Calculated properties

SrCaIr2O6 (C2/m, #12) / SevenNet-0 (machine-learned potential) / V/N: 12 Å3/atom
Nb6WPd (I4/mmm) / mBEEF / DOS near E_F (about ±0.2 eV): 0.740 states/eV per atom
ZrNb2WSe8 (Pmm2, #25), on the lattice of VNb2WSe8 / LDA / DOS near E_F (about ±0.4 eV): 0.590 states/eV per atom
Hf4CrN4 (I4/m, #87), on the lattice of Hf4TiN4 / BEEF-vdW / theoretical VBM–CBM gap: 0.0 eV
Al4As3N (Pm-3m) / HSE06 / theoretical VBM–CBM gap: 0.0 eV
Zr8SiC3 (R-3m), at 12 GPa / PBEsol / DOS near E_F (about ±0.4 eV): 0.561 states/eV per atom
CaMgCu4O6 (Pmm2) / r2SCAN / DOS near E_F (about ±0.4 eV): 0.318 states/eV per atom
MgIn2P2 (P63/mmc, #194) / PBEsol+D3(BJ) / V/N: 22 Å3/atom